| Compound | Space group | Method | Remark | ΔE$_{f}$ [eV/atom] | measured |
|---|---|---|---|---|---|
| wurtzite ZnSe | P63mc | PBEsol | - | -0.7 | ZnSe (zincblende, F-43m): formation enthalpy = -163.2 kJ/mol (300 K) |
| Ti$_{4}$PdPt$_{3}$Ge$_{4}$ | P$\bar{4}$3m, cubic | PET-MAD-S 1.6 (machine-learned potential) | - | -0.9 | - |
| Al$_{3}$As$_{2}$Sb | P3m1, trigonal | PBEsol | - | -0.3 | - |
| K$_{2}$YBiSe$_{4}$ | P2/m, monoclinic | mBEEF | - | -1.4 | - |
| Sr$_{2}$ZnCd$_{3}$Ge$_{2}$Si$_{2}$ | C2, monoclinic | r2SCAN+SOC | doubtful: it includes the strain energy of another functional's geometry | -0.3 | - |
| Ga2Te3 | P21/m | PBEsol | - | -0.2 | Ga2Te3 (F-43m): formation enthalpy = -199 kJ/mol (298 K, calorimetry) |
| FrPtH | Cmcm | r2SCAN+rVV10 | - | -0.3 | - |
| ReWCr$_{10}$ | C2/m, monoclinic | TM | doubtful: it includes the strain energy of another functional's geometry | 0.2 | - |